Computed values

AlGe (space group Cmc2₁, #36) by PET-OMAD-S (machine-learned potential) → E_form 0.07 eV/atom
PdZrF6 (space group R-3) by r²SCAN → E_form -2.87 eV/atom
ordered Cd₀.₂₅Hg₀.₇₅Se (space group P4̄3m, #215) by GGA-PBEsol → E_form -0.29 eV/atom
GaAl₄As₃Bi₂ (space group R3m, #160) by r²SCAN → E_form -0.30 eV/atom